According to PBE, a neutral Cu vacancy in Cu4TiP2As2 in No. 123 (36-atom cell, from the pure elements) has a formation energy of 0.05 eV.
At the MACE-MPA-0+D3(BJ) (machine-learned potential) level, neutral Sr on the Ca site in SrCaSTe in No. 160 (28-atom cell, from the pure elements) shows a formation energy of 0.00 eV.
At the LDA level, a neutral Te vacancy in ordered CdSe0.5Te0.5 in No. 115 (under +2% of biaxial strain in the (001) plane, 32-atom cell, from the pure elements) shows a formation energy of 2.62 eV.
According to r2SCAN, a neutral H interstitial in PbSiGe2 in R3m (28-atom cell, from the pure elements) (remark: doubtful: it includes the strain energy of another functional's geometry) has a formation energy of 0.83 eV.
According to revPBE, a neutral interstitial H atom in orthorhombic BaTiO3 (30-atom cell, from the pure elements) (remark: doubtful: it includes the strain energy of another functional's geometry) has a formation energy of 1.28 eV.
At the PBEsol level, a neutral Al vacancy (site 1 of 4) in Al4N2SbP in Pm (32-atom cell, from the pure elements) (remark: doubtful: it includes the strain energy of another functional's geometry) shows a formation energy of 0.96 eV.
According to SCAN, a neutral O vacancy in MgO (32-atom cell, O-rich) (remark: doubtful: it includes the strain energy of another functional's geometry) has a formation energy of 7.56 eV.
According to PBEsol, a neutral In vacancy in Cu2InGaTe4 in No. 82 (32-atom cell, from the pure elements) has a formation energy of 1.79 eV.
At the LDA level, a neutral interstitial H atom in Li6ZnO4 in No. 137 (44-atom cell, from the pure elements) (remark: doubtful: it includes the strain energy of another functional's geometry) shows a formation energy of 1.94 eV.
At the MACE-MPA-0 (machine-learned potential) level, a neutral Cs vacancy in cubic CsO4Cl (24-atom cell, from the pure elements) shows a formation energy of 5.69 eV.
At the MACE-MPA-0 (machine-learned potential) level, a neutral Ta vacancy in K3Ta2NbO9 in No. 123 (30-atom cell, from the pure elements) shows a formation energy of 16.85 eV.
At the PBE level, neutral Y on the Ta site in M'-type YTaO4 (24-atom cell, from the pure elements) (remark: doubtful: it includes the strain energy of another functional's geometry) shows a formation energy of 4.33 eV.